First-principles data

With r2SCAN+rVV10, we obtain for Fd-3m TiW(100) [bcc (100)] on Pnma Co2Si(100) a work of separation of 5.84 J/m², a shortest distance across of 2.23 Å and a contact potential of -0.26 eV.

Calculations on I4/m CsAgO(110) on Pna21 ZnGeN2(010) with r2SCAN+rVV10 yield a work of separation of 0.73 J/m², a shortest distance across of 1.76 Å and an interface dipole of -2.86 eV.

Calculations on lead chlorofluoride (001)/orthorhombic strontium zirconate (010) with r2SCAN+rVV10 yield a work of separation of 0.69 J/m², a shortest distance across of 2.74 Å and an interface dipole of 0.17 eV.

Calculations on copper indium sulfide (110)/InGaP2(112) [zincblende (110)], fit 2 with r2SCAN+rVV10 yield a work of separation of 1.51 J/m², a shortest distance across of 2.24 Å and an interface dipole of 0.13 eV.

Calculations on P-4m2 AlInAs2(100) [zincblende (110)] on Pnma LaRhO3(001) with r2SCAN+rVV10 yield a work of separation of 2.44 J/m², a shortest distance across of 1.81 Å and an interface dipole of 0.93 eV.

With r2SCAN+rVV10, we obtain for La10Si8O3(10-10)/YGe(010) a work of separation of 1.69 J/m², a shortest distance across of 2.50 Å and a contact potential of -1.40 eV.

Calculations on Pnnm InS(100) on I41/amd TiO2(101) with r2SCAN+rVV10 yield a work of separation of 0.29 J/m², a shortest distance across of 2.74 Å and an interface dipole of -0.70 eV.

Calculations on Bi2GeTe4(0001)/molybdenum diselenide (0001) with r2SCAN+rVV10 yield a work of separation of 0.27 J/m², a shortest distance across of 3.68 Å and an interface dipole of -0.03 eV.